Calculated properties

- Cr2Co4GeTe (space group P4/mmm): DFT (PBE) theoretical density 8.73 g/cc, energy relative to competing phases 200 meV per atom, cohesive energy 4.20 eV atom⁻¹, N(E_F) 0.58 per eV per atom
- BiLi3 (space group Pm-3n, No. 223): DFT (PBE) calculated VBM–CBM gap 0.35 eV; vs experimental value: BiLi3 (Fm-3m): band gap = 0.7 eV (thermal gap)
- K2S (space group Fm-3m, No. 225): r²SCAN+rVV10 theoretical density 1.84 g/cc, energy relative to competing phases -173 meV per atom, cohesive energy 2.91 eV atom⁻¹; vs experimental value: density = 1.8 g/cm³ (fluorite, X-ray), cohesive energy = 199.9 kcal/mol (experimental atomization energy per formula unit)
- V2NbFeO8 (space group Imm2, No. 44): r²SCAN+U ΔH_f -2.44 eV atom⁻¹